Computed values

TiNb2Al9 (C2/m, No. 12), neutral vacancy on the Al sublattice (site 2 of 5), 36-atom cell by PBE -> D(E) averaged from about 0.4 eV below to about 0.4 eV above EF 0.403 states/eV per atom
Y2Sc3N5 (Immm, No. 71) by PBE (remark: without LO-TO splitting) -> highest Γ-point phonon frequency 611 1/cm